[DFT-LDA] Zn3S2Se (space group Cm), Cm order: formation energy per atom = -0.8 eV atom⁻¹
[PET-OMAD-S (machine-learned potential)] WSSe (space group P-3m1), P-3m1 order with 15% unlike pairs (remark: doubtful: it includes the strain energy of another functional's geometry): formation energy per atom = -0.7 eV atom⁻¹